formula; symmetry; case; functional; remark; result
W substituting for Nb at a (11-20)-oriented 180° domain wall in R3c LiNbO3; -; the Y wall, charge +1, defect at (0, 0, 0) of the non-polar parent's rhombohedral cell, one defect per 82 Å² of wall; HSE06 on r²SCAN+rVV10 geometries; not checked against measurements; domain-wall motion barrier without the defect, for the same wall area 0.219 eV
Ti–O bond cleavage in Ti(OH)3-OTi(OH)3 (a cluster model of TiO2) by H2SO4 in aqueous solution; -; 3 further explicit waters, etchant at 1 mol/L, its parts already together, a path on which the metal first binds the new group; ωB97M-V/C-PCM//B3LYP-D4; "this method missed its lab check; a lower path may exist; the metal has fewer neighbors than in many solids, so may react far more easily than its film; the metal may hold too few waters; ωB97M-V's barriers on metals are below measured ones; forms with a further bridge, which can be much lower, were left out"; "Gibbs free energy barrier at 25 °C (largest rise from the reactants or any preceding minimum) 52.3 kJ/mol; log10 of the Eyring rate constant per bond (s⁻¹) at 25 °C and 1 M preassociated etchant 3.6"
single Pt adatom on free-standing monolayer h-BN with an H-terminated six-atom ring vacancy (6 rim atoms, one H each); -; where it lands, in a periodic sheet of 72 atoms; r²SCAN+rVV10; -; "highest occupied eigenvalue aligned to the electrostatic vacuum potential on the atom's side -5.38 eV; bottom empty electronic level, measured from the vacuum level on the side where the atom sits -3.34 eV"
orthorhombic HfO2 (hafnium(IV) oxide); #29; Hf vacancy (VHf), net spin 1 μB at charge -3 and 0 μB at charge -4, in a metastable form at charge -4; HSE06 + one-dimensional multiphonon theory; "one charge is never the lowest (negative U); the carrier changes its orbital on the way; from an extrapolated curve; other routes probably dominate; such values missed their lab check badly, and real capture can be far faster"; "hole-capture cross section of the -4 charge state at 300 K, direct multiphonon process 6.8e-15 cm²; hole-capture cross section of the -4 charge state at 150 K, direct multiphonon process 1.1e-14 cm²; hole-capture cross section of the -4 charge state at 450 K, direct multiphonon process 5.2e-15 cm²; direct multiphonon hole capture coefficient at 300 K for the defect in charge state -4 4.3e-08 cm³/s; apparent activation energy E_σ for hole capture at charge -4, from the cross-section near 300 K -0.02 eV"
gaseous InCl(NH2); -; name: amidochloroindium; ωB97X-D3(BJ); -; "Hirshfeld charge of the indium atom 0.49 e; Hirshfeld charge of the chlorine atom -0.30 e; stockholder (Hirshfeld) charge on the amido ligand -0.19 e; Hirshfeld N_α − N_β for the In atom 0.69; Hirshfeld N_α − N_β for the Cl atom 0.12; spin population of the amido fragment from Hirshfeld analysis 0.19"
a-SiO2 with a surface OH coverage of 4.1 per nm²; -; "reaction Ru(cymene)(chd) → Ru(cymene)* + chd (with further changes of bonds; Ru(cymene)(chd) = (1,3-cyclohexadiene)(p-cymene)ruthenium), 1.45 nm² cell"; HSE06-D3(BJ)//r²SCAN+rVV10; "not checked against measurements; one patch of a glass that a learned potential made; other bonds change too; the slab has a lower form"; overall reaction energy, separated reactants to separated products 0.97 eV
low-density amorphous structure of InGaZnO4 at 4.75 grams per cubic centimetre; -; "In atom (with a share of the trapped electrons; neighbours O at 2.13, 2.14, 2.18 and 2.19 Å; nearest metal Ga at 2.66 Å; 2.27 Å from the defect) at an O vacancy holding one H (charge -1; as H on metal; the missing O was bonded to 1 In and 2 Ga; nearest metals Ga at 1.6 Å, Ga at 1.8 Å, In at 2.3 Å, Zn at 3.2 Å and Zn at 3.2 Å)"; HSE06 ΔSCF on r²SCAN geometries; "not checked against measurements; a learned potential made the glass; metals trap two of the electrons, and in HSE06 such forms are almost never as stable as charge +1; without the cell's charged background, about 0.2 eV higher per unit of positive charge"; In 3d chemical shift in binding energy, referenced to the average of all In sites in the defect-free film -0.14 eV
gaseous Mo(NtBu)2H2⁺; -; doublet, cation of: bis(tert-butylimido)dihydridomolybdenum; ωB97X-D3(BJ); -; "Hirshfeld charge of the molybdenum atom 0.80 e; Hirshfeld charge on each tert-butylimido ligand 0.20 e; partial charge (Hirshfeld) per terminal H on the central Mo -0.10 e; Hirshfeld N_α − N_β for the Mo atom -0.21; Hirshfeld spin population on each tert-butylimido ligand 0.61; Hirshfeld spin population of each monatomic H ligand on the central Mo 0"
zinc-blende InP; F-43m; B on P's site, charge -2, no free-carrier scattering, 1e20 defects/cm³; r²SCAN + T-matrix and Boltzmann transport; "this method missed its lab check on dopants that give free carriers; the defect's scattering is probably a little low"; "κ_L (300 K, boundary MFP 20 nm) 4.05 W/m-K; κ_L (300 K, boundary MFP 100 nm) 9.76 W/m-K; κ_L (300 K, boundary MFP 1000 nm) 22.5 W/m-K"
cubic Rh (elemental rhodium); #225; substitutional Sb (SbRh); LAK + defect scattering theory; -; Δρ_0/c in the dilute limit 3.45 μΩ cm per at.%
C2H2* dissociation to CHC* + H* over O-precovered (13.7 nm⁻²), Al-terminated θ-CuAl2(001); -; 1.46 nm² cell; harmonic transition-state theory on RPBE//rev-vdW-DF2; "the layer has a lower arrangement that the search missed; the surface itself rearranges; counts from the reactant's rearranged layer; may include a further rebuilding of the surface"; common logarithm of the reaction probability per surface collision from the gas phase at 300 °C, layer blocking not included -19.9
gas-phase dissociation GaMe2(nBu)⁺ → GaMe(nBu) + CH3⁺; -; -; ωB97M-V//ωB97X-D3(BJ); not checked against measurements; dissociation energy at 0 K 5.02 eV